Calculated properties

DD-PBE0 on HSE06 geometries predicts that a W_Al center in AlN (aluminium nitride) (charge -1, spin 2, about Cs symmetry, nucleus: Al with 4 N at 1.83 to 1.90 Å, 3.32 Å from the atom with the most spin, mean of 2 alike) (remark: sensitive to the k-mesh) has a quadrupole coupling constant C_Q(²⁷Al) of -3.67 MHz and an atomic spin population (Voronoi partitioning) of 0.024 electrons.